Calculated properties

At the r2SCAN meta-GGA level, Cl at the Σ19 (331)[1-10] symmetric tilt grain boundary in fcc Cu (substituting for Cu 2.3 Å from the boundary plane, one solute atom per 1.11 nm²) (remark: this method missed its lab check) shows a segregation energy from a substitutional site in bulk Cu (negative if bound) of -0.38 eV.